Calculated properties

Al$_7$BN$_8$ (#8), Y-on-B substitution, an ordered alloy, with the pure elements as reservoirs by r²SCAN with HSE06 band edges (remark: not converged with the cell's size; not checked against measurements) → formation energy ΔE$_f$ with the Fermi level at the center of the bandgap -2.21 eV, lowest-formation-energy charge state at midgap 0.00 e
zinc-blende GeSi (F-43m), Au on Si's site, with the pure elements as reservoirs by DFT-HSE06 (remark: not checked against measurements) → formation energy ΔE$_f$ with the Fermi level at the center of the bandgap 1.86 eV, lowest-formation-energy charge state at midgap 0.00 e, E$_{form}$ at the VBM (q = +1) 1.60 eV, E$_{form}$ at the VBM (q = 0) 1.86 eV, E$_{form}$ at the VBM (q = -1) 2.46 eV